DFT (PBE) gives RuPd$_{2}$NiGe$_{2}$ (space group P-4m2) an atomic volume of 14.8 A^3/atom. SCAN predicts that zinc-blende SnC (space group F-43m) has an atomic volume of 16.0 A^3/atom. PET-MAD-S 1.6 (machine-learned potential) gives cesium hexabromoselenate (Cs$_{2}$SeBr$_{6}$) (space group Fm-3m) an atomic volume of 35.8 A^3/atom. DFT (PBEsol) predicts that Hf$_{2}$NbZr$_{3}$Zn$_{6}$ (space group Cmm2) has an atomic volume of 17.2 A^3/atom.